With rev-vdW-DF2, we obtain for the band of the antisymmetric deformation of CH3 bonded to Si (6 modes per cell) at the reacting site after the step Si-H* + SiMe3(NMe2) → Si-SiMe3* + HNMe2 on Si0.5Ge0.5(100)-(2×1), with one H on each dimer atom (1.2 nm² cell) (remark: one random arrangement of the alloy; the product may have lower forms) an intensity-weighted harmonic frequency ΣI_iω_i/ΣI_i of 1399 1/cm.
With PBEsol, we obtain for Fe on In's site in ZnInGaO4 in R3m (ordered model, charge +2, 3 unpaired electrons) (remark: its small supercell probably lowers the symmetry) a Fe–O interatomic distance (2 closest O neighbours) of 1.90 Å, a spring constant along the Fe–O axis for each of the 2 nearest O atoms of 4.1 eV/Å², a Fe–O distance (3rd nearest O atom) of 1.91 Å, a spring constant for stretching between iron and the 3rd closest oxygen atom of 3.4 eV/Å², a Fe–O distance (4th to 5th nearest O atoms) of 1.93 Å and a Fe–O stretching force constant for the 4th to 5th nearest O atoms of 2.5 eV/Å².
Calculations on the reaction P-O + H2 → P-H + H-O of one molecule with one P-O bond in B/P co-doped amorphous silica (3 B and 2 P per 14 Si, Si<sub>28</sub>B<sub>6</sub>P<sub>4</sub>O<sub>75</sub> supercell) (single site picked for low TS energy, d(P–O) = 1.56 Å, attacked P coordination 4 O, leaving O coordination 1 P + 1 Si, ∠P–O–Si = 152°) with r2SCAN+rVV10 (remark: the glass is a bond-switching model; the highest of 3 saddles; the H passes by way of another atom; a higher saddle may lie on the way) yield a computed gamma-point energy gap of the simulation cell at the TS geometry of 5.16 eV.
With ωB97M-V/SMD//B3LYP-D4 with 12 explicit outer waters plus a DLPNO-CCSD(T) correction found without them, we obtain for the aqueous acid–base equilibrium [Si(C<sub>6</sub>H<sub>6</sub>O<sub>7</sub>)(OH)<sub>2</sub>(H<sub>2</sub>O)] ⇌ H⁺ + [Si(C<sub>6</sub>H<sub>6</sub>O<sub>7</sub>)(OH)<sub>3</sub>]⁻ (ligand, in any protonation state: citrate) (remark: the same calculation in ωB97M-V/SMD missed its lab check; the method's mean absolute error on like measurements is 1.9 log units) a −log K<sub>a</sub> at 25 °C of 5.4.
Calculations on the gas-phase reaction RhCp(C2H4)2 + H2 → RhH(C2H4)2 + CpH with transition-state theory on PBE0-D3(BJ) (remark: not checked against measurements; the saddle lies below the separated products; oxidative addition wasn't searched) yield a log10 of the pseudo-first-order rate constant in s⁻¹ at 100 Pa of co-reactant and 200 °C of -13.2, a log10 of the pseudo-first-order rate constant in s⁻¹ at 100 Pa of co-reactant and 300 °C of -10.2 and a log10 of the pseudo-first-order rate constant in s⁻¹ at 100 Pa of co-reactant and 400 °C of -8.2.
Calculations on the reaction O-H* + Ru(EtCp)2 → O-Ru(EtCp)* + EtCpH (Ru(EtCp)2 = bis(ethylcyclopentadienyl)ruthenium) at a full inhibitor layer of acetic acid (bound by AcOH + OH* → C2H3O2* + H2O; 3.4 per nm²), less one molecule per cell, on amorphous WO<sub>3</sub> slab with a surface OH density of 4.1 per nm², modeling the native oxide on tungsten (simulation cell cross-section 1.46 nm²) with r2SCAN+rVV10 (remark: not checked against measurements; from a constrained structure, not a true saddle; one patch of a glass that a learned potential made) yield an apparent barrier (transition state vs. separated reactants) of 0.38 eV and a change in transition-state energy on inhibition, inhibited minus uninhibited, most favourable site on each surface of 0.51 eV.
Calculations on an O atom (bonded to 1 In, 1 Ga and 1 Zn; to 2 In, 1 Ga and 1 Zn without the defect; 2.85 Å from the defect) at an O vacancy holding one H (charge +1; as H on metal; the missing O was bonded to 1 In, 1 Ga and 1 Zn; nearest metals Ga at 1.7 Å, Zn at 1.9 Å, In at 2.9 Å, Zn at 3.5 Å and Ga at 3.5 Å) in amorphous InGaZnO_x (In/Ga/Zn molar ratio 1/2/1) with r2SCAN (remark: not checked against measurements; a learned potential made the glass; includes a lasting rearrangement of the glass; without the cell's charged background, about 0.2 eV higher per unit of positive charge; with the core hole its sign may differ) yield a ΔE<sub>B</sub>(O 1s, initial state) with respect to the pristine-film O average of -0.12 eV and an initial-state contribution to the O 1s binding energy shift, referenced to the same atom with no defect present of -0.42 eV.
Calculations on an O atom (neighbours Ga at 1.83 Å (which has 5 O), In at 2.09 Å (6 O), In at 2.18 Å (5 O)) in amorphous InGaZnO_x (In/Ga/Zn molar ratio 4/1/1) (quenched structure 3, no defects, broadening of 1 eV, energy axis shifted so the ZnO peak matches experiment) with LAK with a full core hole on r2SCAN geometries (remark: not checked against measurements; a learned potential made the glass) yield an O K-edge absorption cross section at the 1st of 3 peaks of 0.80 Mb, a cross section at the 2nd of 3 maxima in the O K-edge NEXAFS of 0.99 Mb and an O K-edge XANES peak cross-section (peak 3 of 3) of 0.32 Mb.
With harmonic transition-state theory on RPBE//rev-vdW-DF2, we obtain for the reaction CH3C(CH)O* → CH3C(C)O* + H* on Cu(111) a log₁₀ of the forward rate constant k<sub>f</sub> (s⁻¹) at 200 °C of -1.5, a log₁₀ of the forward rate constant k<sub>f</sub> (s⁻¹) at 300 °C of 1.1, a log₁₀ of the forward rate constant k<sub>f</sub> (s⁻¹) at 400 °C of 2.9 and a log10 of the backward rate constant in site⁻¹ s⁻¹ at 300 °C and unit coverages of 7.6.
With PBEsol, we obtain for the band of the rock of CH3 bonded to C (mixed with the rock of CH2 bonded to C and N; the 4th highest in wavenumber of 4 such; 2 modes per cell) at the reacting site after the step N-H* + Hf(NEtMe)4 → N-Hf(NEtMe)3* + HNEtMe on α-cristobalite SiO2(101) with 4.9 NH2 per nm² (1.6 nm² cell) (remark: such values missed their lab check in r2SCAN+rVV10; one of several forms of this termination; the product may have lower forms) an intensity-weighted harmonic frequency ΣI_iω_i/ΣI_i of 762 1/cm.
Calculations on bilayer 3R-MoSe<sub>2</sub> with stacking sequence AbA-BcB from bottom to top (under 2 GPa of vertical compressive stress, atomic planes lettered upward, capitals mark anions) with optB86b-vdW (remark: not checked against measurements) yield a valence band edge E<sub>v</sub> relative to the vacuum above the top surface of -5.184 eV and a conduction band edge with respect to the vacuum level above the slab of -4.160 eV.
With HSE06, we obtain for substitutional B on the Si site with added H near the SiO<sub>2</sub>/Si(001) interface (in the silicon, 3.7 Å away from interface 1) (remark: one site in one model; not checked against measurements) a defect binding energy (positive if binding is favorable) relative to H_i placed 7.1 Å inside the Si, with the Fermi energy at the VBM of Si of 0.98 eV, a binding energy with respect to the hydrogen interstitial 7.1 Å deep in the silicon (positive when bound) for a Fermi level in the middle of the silicon band gap of 0.98 eV and an E<sub>bind</sub> w.r.t. interstitial H lying 7.1 Å into the Si (ε<sub>F</sub> = E<sub>CBM</sub> of Si, positive if exothermic) of 0.31 eV.
Calculations on an isolated pair of neutral H and Ta atoms (lowest electronic state found) with scalar-relativistic r2SCAN yield an energy of the highest occupied orbital at an internuclear distance of 0.3 Å of -3.94 eV, an energy of the highest occupied orbital at an internuclear distance of 0.35 Å of -3.85 eV, an energy of the highest occupied orbital at an internuclear distance of 0.4 Å of -3.75 eV, an energy of the highest occupied orbital at an internuclear distance of 0.45 Å of -4.59 eV, an energy of the highest occupied orbital at an internuclear distance of 0.5 Å of -4.23 eV and an energy of the highest occupied orbital at an internuclear distance of 0.6 Å of -4.85 eV.
Calculations on Al diffusion by exchange with a vacancy in nickel monosilicide in Pnma, no. 62 (at a Si lattice site with a paired Si vacancy, cell axes ordered b < a < c) with r2SCAN yield a Bader charge on Al at the saddle point of 2.04 e, a μ(Al) at the transition state of 0.0 μB, a V<sub>rel</sub> (saddle point) of 0.8 Å³, a minimum Al-Ni distance at the transition state of 2.31 Å and a minimum Al-Si distance at the transition state of 2.55 Å.
With PBE0-D3(BJ), we obtain for the gas-phase reaction YCl3(PH3) → YCl3 + PH3 an initial-state Y-P bond length for the ligand that is lost of 2.903 Å, a total WMBO to the leaving ligand of 0.47, a relaxed force constant of the bond that breaks of 54 N/m, a Bader charge of the leaving ligand in the reactant of 0.10 e and a D<sub>e</sub> (frozen fragment geometries) of 98 kJ/mol.
Calculations on the gas-phase reaction ReCp(CO)2(PH3) → ReCp(CO)2 + PH3 with a collision-limit estimate on CCSD(T)//PBE0-D3(BJ) (remark: not checked against measurements) yield a log10 of the upper limit to the high-pressure-limit rate constant (s⁻¹) at 200 °C of -7.7, a log10 of the upper limit to the high-pressure-limit rate constant (s⁻¹) at 300 °C of -3.2 and a log10 of the upper limit to the high-pressure-limit rate constant (s⁻¹) at 400 °C of -0.1.
With r2SCAN+rVV10, we obtain for Ca and Zr co-doped wurtzite AlN (8.33% and 8.33% of cation sites, respectively) ((0001) film, +3% biaxial strain, one Al<sub>40</sub>Ca<sub>4</sub>Zr<sub>4</sub>N<sub>48</sub> SQS) a mean in-plane Born effective charge of Al (plane normal to c) of 2.59 e, a mean transverse (Born) effective charge Z*<sub>T</sub> of Al for displacement and polarization along c of 2.77 e, a mean in-plane Born effective charge of Ca (plane normal to c) of 2.10 e, a mean transverse (Born) effective charge Z*<sub>T</sub> of Ca for displacement and polarization along c of 2.35 e, a mean in-plane Born effective charge of Zr (plane normal to c) of 3.79 e and a mean transverse (Born) effective charge Z*<sub>T</sub> of Zr for displacement and polarization along c of 4.38 e.
Calculations on the gas-phase dissociation GaH3(NMe3) → GaH3 + NMe3 with CCSD(T)//ωB97X-D3(BJ) (remark: not checked against measurements) yield a bond dissociation energy (BDE) at 0 K of 1.15 eV.
Calculations on a self-supporting (011)-cut sheet of orthorhombic HfO<sub>2</sub> (polar space group Pmn2_1, No. 31) made up of 5 layers of cations (indexed on a 3.4 × 5.1 × 3.8 Å cell, with 4 H2O taken up on each face per 43 Å² cell, faces named by its polarization as cut) with r2SCAN+rVV10 (remark: not checked against measurements; the film left that phase as it relaxed, and what it became depends on the search; some molecules are loosely bound and turn easily; sensitive to the arrangement of H; the k-mesh can miss a band edge) yield a surface ionization energy at the positive end of the polarization of 6.30 eV, an ionization potential (IP) of the negative polar face of 5.39 eV, a χ (P⁺ surface) of 1.56 eV, an EA (negative polar face) of 0.65 eV and a computed E<sub>g</sub> (counting any surface states) of 4.74 eV.
Calculations on Ba-substituted Pbca ZrO<sub>2</sub> (antipolar orthorhombic), Ba/(all cations) = 3.12%, compensating O vacancy site fraction = 1.56% (+3% biaxial strain relative to the polar phase's (111) plane, lowest-energy orientation for this phase, one Zr<sub>31</sub>BaO<sub>63</sub> SQS cell) with r2SCAN+rVV10 (remark: not checked against measurements) yield a pseudocubic short-axis length of 5.125 Å, an intermediate pseudocubic lattice parameter of 5.172 Å and a largest pseudocubic lattice parameter of 5.349 Å.
Calculations on gaseous SO2Cl2 (name: sulfuryl chloride) with PBE0-D3(BJ)//ωB97X-D3(BJ) (remark: this method's mean absolute error is over its lab check's limit) yield an adiabatic electron affinity EA_ad of 2.80 eV.
With G0W0@r2SCAN + r2SCAN relaxation energies, we obtain for As incorporated on the Al sublattice in Al<sub>3</sub>YN<sub>4</sub> in Cm, no. 8 (ordered-alloy cell, site 2a, N coordination number 4, mean interatomic distance to these N atoms 1.96 Å) (remark: a charge may not be stable; the host's gap may be too narrow; not converged with the cell's size; not checked against measurements) a transition level ε(-3/-2) measured from the VBM of 3.69 eV.
Calculations on the reaction Hf* + F* + CH4(g) → Hf(CH3)* + HF(g) at a top Hf atom (originally bonded to 6 F) on amorphous-phase HfOF<sub>2</sub> (1.39 nm^2 surface supercell) with r2SCAN+rVV10 (remark: not checked against measurements; one site of one small amorphous model) yield an energy of reaction for ligand uptake of 2.40 eV.
Calculations on 1/2[110](001) slip in cadmium(II) sulfide in F-43m, no. 216 (interplanar spacing 1.47 Å at the slip plane) with LDA on r2SCAN geometries (remark: not checked against measurements) yield an unstable stacking fault energy γ<sub>usf</sub> with in-plane relaxation also allowed of 1210 mJ/m².